| compound | space group | case | theory | remark | result |
|---|---|---|---|---|---|
| alpha-aluminium trifluoride | No. 167 | point defect Nᵢ | HSE06 | a lower state may be missing; this method missed its lab check on levels | PL FWHM (300 K, hole capture, initial charge -1) 1.00 eV |
| 4H-SiC | P63mc | interstitial Co | DD-RSH-CAM | a lower state may be missing; this method missed its lab check on levels | free-to-bound emission linewidth at room temperature (electron capture in charge state +2) 0.48 eV |
| zinc-blende CdS | F-43m | Ag on Cd's site | HSE06 | a lower state may be missing | free-to-bound emission linewidth at room temperature (electron capture in charge state 0) 0.28 eV |
| zinc-blende GaSb | F-43m | Mo on Ga's site | HSE06 | an unsure finite-size correction | free-to-bound emission linewidth at room temperature (electron capture in charge state +1) 0.22 eV |
| hexagonal boron nitride | - | point defect Ti_B | HSE06 | this method missed its lab check on levels | PL FWHM (300 K, hole capture, initial charge 0) 0.62 eV |
| ZrO2 | Pca21 | interstitial Li | HSE06 | the carriers may be the host's own; a lower state may be missing; this method missed its lab check on levels | PL FWHM (300 K, hole capture, initial charge 0) 0.67 eV |
| fluorite ceric oxide | - | point defect As_Ce | HSE06 | this method missed its lab check on levels | PL FWHM (300 K, hole capture, initial charge 0) 0.60 eV |
| cubic boron monoarsenide | No. 216 | point defect W_B | DD-RSH-CAM | - | PL FWHM (300 K, hole capture, initial charge -1) 0.18 eV |
| B-diniobium pentoxide | - | point defect Cl_O, Wyckoff position 8f, coordinated by 2 Nb at 1.94 Å on average | HSE06 | this method missed its lab check on levels | PL FWHM (300 K, hole capture, initial charge 0) 0.63 eV |
| alpha-gallium sesquioxide | - | point defect Cr_Ga | HSE06 | this method missed its lab check on levels | free-to-bound emission linewidth at room temperature (electron capture in charge state +1) 0.73 eV |
| ferroelectric lithium metatantalate | No. 161 | point defect Hf_Li | DD-RSH-CAM | - | PL FWHM (300 K, hole capture, initial charge +2) 0.75 eV |
| bromellite (beryllium monoxide) | - | point defect N_O | DD-RSH-CAM | this method missed its lab check on levels | free-to-bound emission linewidth at room temperature (electron capture in charge state 0) 1.05 eV |
| tetragonal barium metatitanate | - | point defect Al_Ba | DD-RSH-CAM | the perfect host is probably unstable at 0 K; this method missed its lab check on levels | PL FWHM (300 K, hole capture, initial charge 0) 0.69 eV |
| AlIn₃As₄ | No. 215 | point defect B_As, chemically ordered alloy | HSE06 | - | free-to-bound emission linewidth at room temperature (electron capture in charge state -1) 0.27 eV |
| HfZrO4 | Cmmm | Ge on Hf's site | DD-RSH-CAM | - | free-to-bound emission linewidth at room temperature (electron capture in charge state +1) 0.79 eV |